Calculated properties

* NaCl-type strontia, under uniaxial strain of -2% in the [001] direction: rigid-ion Morse (force field) strain energy per atom 3.809 meV/atom, axial stress under uniaxial loading (tensile positive) -3.729 GPa
* hafnium orthosilicate (Cmmm), (001) in-plane biaxial strain of +2.4%, no out-of-plane cell relaxation: GW (G0W0@PBE) computed energy band gap 3.48 eV [expt.: unstrained HfSiO4 (amorphous): band gap = 6.0 eV]